Simulation summary

SCAN gives C4H4FN3O in P2_1/c a theoretical bandgap energy of 3.33 eV.
r2SCAN gives the calcium sodium selenide CaNa2Se2 in P-3m1 (lattice fixed to that of CaAg2Se2) a theoretical bandgap energy of 3.49 eV.
PBEsol gives the rubidium lanthanum vanadium oxide RbLaV2O6 in Fm-3m a theoretical bandgap energy of 0.00 eV.
HSE12s predicts that intermetallic Sc2OsAg in P4/mmm has a theoretical bandgap energy of 0.00 eV.
HSE06 predicts that the lead tin telluride PbSn5Te6 in C2/m has a theoretical bandgap energy of 0.41 eV.
HSE06 predicts that MgY3Ga2 in P4/mmm has a theoretical bandgap energy of 0.00 eV.
LDA gives Al4P3Sb in P-4m2 (lattice fixed to that of Al4As3Sb) a theoretical bandgap energy of 0.82 eV.
HSE06 predicts that the beryllium mercury sulfide BeHg3S4 in P-43m (+2.4% biaxial strain in (001), no Poisson relaxation) has a theoretical bandgap energy of 1.24 eV.
vdW-DF predicts that intermetallic MnPtCu2 in P4/mmm (10 GPa) has a theoretical bandgap energy of 0.00 eV.
HSE06 predicts that Hf5ZrO3 in R3 has a theoretical bandgap energy of 0.00 eV.
optPBE-vdW predicts that L21 CeAu2In has a theoretical bandgap energy of 0.00 eV.
HSE06 gives the copper tin silicide Cu5SnSi in P4/mmm a theoretical bandgap energy of 0.00 eV.